First-principles data

entrance-channel complex of the gas-phase Sn(CH₃)₂(OH)₂ + H₂O → Sn(CH₃)(OH)₃ + CH₄ protolysis, singlet; ωB97X-D3(BJ); tin–carbon distance for the bond that the reaction cleaves 2.11 Å; MBO(Sn–C) for the bond broken during the reaction 1.07; hydrogen–oxygen distance for the bond that the reaction cleaves 0.98 Å; MBO(H–O) for the bond broken during the reaction 0.95; Sn–O distance (bond formed in the reaction) 3.21 Å; MBO(Sn–O) for the bond formed during the reaction 0.07
gas-phase reaction Sn(CH₃)₂I₂ + HI → Sn(CH₃)I₃ + CH₄; ωB97X-D3(BJ); R_Sn–C (reacting bond in reactant 1) 2.11 Å; Mayer bond order of the reacting Sn-C bond in the first reactant 1.07; Hirshfeld charge q_Sn in reactant 1 0.43 e; H–I bond length (reacting bond, second reactant) 1.61 Å; MBO of the reacting H–I bond in reactant 2 0.99